| compound | space group | case | functional | result |
|---|---|---|---|---|
| BaPbNb2O6 | P4/mmm | - | DFT-r2SCAN | lattice constant a 4.076 Å; lattice constant c 8.167 Å; density 7.664 g/cm³; mean distance to the nearest neighbour 2.205 Å; mean distance from Nb to its 6 nearest neighbours 2.039 Å |
| Co2ZrSi2 | I4/mmm | zirconium-site bismuth (Bi_Zr), sublattice concentration 1/5 | DFT-r2SCAN | lattice constant a 3.767 Å; lattice constant c 9.605 Å; mean distance from the doped site to its 16 nearest neighbours 3.003 Å; change in volume per atom 2.636 % |